r²SCAN predicts that InCoMg(112) [No. 131] has a specific surface energy of 1.11 J m⁻². r²SCAN gives Co7Fe2Si3 [No. 71] a shear elastic modulus of 117 GPa and a Young's modulus of elasticity of 302 GPa. r²SCAN predicts that Ta4WC4 [I4/m] has an E_form of -0.58 eV atom⁻¹. r2SCAN+rVV10 gives Ca2ThN2 [R-3m] a shear elastic modulus of 23 GPa and a Young's modulus of elasticity of 62 GPa. HSEsol gives InYCaSrTe4 [No. 10] a cell volume per atom of 33.4 Å^3/atom. Boltzmann equation in PET-MAD, on a structure that the potential relaxed and DFT didn't predicts that BeCl2 [No. 26] (temperature: 300) has a relative coherence contribution to the lattice thermal conductivity at room temperature (BTE, machine-learned potential) of 1.00 %, a 4-phonon scattering normalised by total scattering for heat-transporting modes at room temperature (phonon Boltzmann equation, MLFF) of 9.0 %, a cutoff MFP giving half of the total lattice thermal conductivity at room temperature by the BTE with a machine-learned force field of 19.3 nm, a κL along a at room temperature (MLIP, BTE) of 20.00 W m-1 K-1, a BTE-calculated LTC along the b axis at room temperature using a machine-learning force field (MLFF) of 0.54 W m-1 K-1 and a κL along c at room temperature (MLIP-BTE) of 7.64 W m-1 K-1. r2SCAN+rVV10 gives GaBi2AsTe6(0001) [No. 148] a specific surface energy of 0.15 J m⁻². r2SCAN+U gives Ni2Lu2O7(111) [No. 227] (spin-paired calculation) (remark: may be polar) a specific surface energy of 1.55 J m⁻². r²SCAN gives Ga4Co5Fe [No. 123] a mass density of 8.98 g/cm³, an E_hull (compound itself excluded from the hull) of 14 meV/atom, a cohesive energy per atom of 4.17 eV atom⁻¹ and a DOS at EF of 0.26 per eV per atom. Meep, on r2SCAN predicts that T′-PdLa2O4 has a wire-grid extinction ratio (ER) at λ = 193 nm of 38.6 dB and a wire-grid transmittance T at λ = 193 nm of 28 %. r²SCAN predicts that Ir2Mo(001) [No. 59] has a specific surface energy of 3.04 J m⁻². scattering in proportion to the density of states in r2SCAN with spin-orbit coupling gives RhPTe [No. 198] (temperature: 600, doping: 21) a S (n-type, 10²¹ cm⁻³, 600 K, 1/τ ∝ DOS) of -132 uV/K and a S (p-type, 10²¹ cm⁻³, 600 K, 1/τ ∝ DOS) of 25 uV/K. r2SCAN+rVV10 predicts that OsWTa8Sb2 [No. 25] has a net magnetization of 0.00 μB per atom. r²SCAN predicts that TaMg3O2N2 [No. 123] has an E_form of -1.97 eV atom⁻¹. r²SCAN gives GaZn2Ag2YTe2O12 [No. 142] (temperature: 300) a κL along c at room temperature (r2SCAN-BTE) of 1.79 W m-1 K-1. strained cells' stresses (r2SCAN) predicts that ordered Cd0.5Zn0.5Sb2 [No. 19] (temperature: 600, bands: hse06, carriers: electrons, doping: 19) has a longitudinal modulus used as AMSET input of 68 GPa. r²SCAN gives In2Sb4Te [No. 166] an intermediate principal plasma energy normalized to the largest of 1, a total solar absorptance of a smooth, flat surface of 27 %, a luminous transmittance in daylight (10 nm film) of 16 %, a plasmonic figure of merit −ε′/ε″ at 350 nm of 1.57, a reflectivity R(λ = 350 nm) of 74 % and a ΔR between polarizations at 350 nm of 1 points. r²SCAN gives cubic perovskite Pd3YB an E_form of -0.63 eV atom⁻¹. Boltzmann equation in r2SCAN gives In7Tl6NaS14 [No. 148] (temperature: 300) an average lattice thermal conductivity at room temperature from the Boltzmann transport equation with r2SCAN of 0.86 W m-1 K-1, a smallest principal value of the lattice thermal conductivity tensor at room temperature from the Boltzmann transport equation with r²SCAN of 0.69 W m-1 K-1, a lattice thermal conductivity anisotropy ratio κ_max/κ_min at room temperature (BTE, r2SCAN) of 1.37 and an average relative linewidth ⟨Γ/ω⟩ at room temperature from the r2SCAN phonon Boltzmann equation of 7.22 %. r²SCAN gives Nb3BN(11-23) [No. 148] an electron work function of 4.00 eV. r²SCAN predicts that AlCu3S4(211) [No. 121] has a specific surface energy of 0.68 J m⁻². r²SCAN predicts that YSc6Se8 [Fm-3m] has an E_form of -1.92 eV atom⁻¹. r²SCAN predicts that Ga2Li [No. 166] has an intermediate principal plasma energy normalized to the largest of 0.68, a total solar absorptance of a smooth, flat surface of 35 %, a luminous transmittance in daylight (10 nm film) of 24 %, a plasmonic figure of merit −ε′/ε″ at 350 nm of 0.66, a reflectivity R(λ = 350 nm) of 67 % and a ΔR between polarizations at 350 nm of 0 points. r2SCAN+DMFT at 600 K with a fixed double counting gives CoErB4 [No. 65] (double counting: fixed, bands: r2scan, kelvin: 600, wavelength: 5000) (remark: 4f levels left out) a PM-phase bandgap Eg in the DMFT calculation of optical spectra of 0.0 eV, a DMFT reflectance at 5000 nm of 88 %, an α_DMFT(λ = 5000 nm) of 28.1 per μm, a DMFT optical spectral weight below 0.5 eV relative to band theory of 92 %, a flat-surface solar absorptivity calculated by DMFT of 53 % and a light transmittance τv (metal film, thickness 10 nm, DMFT) of 30 %.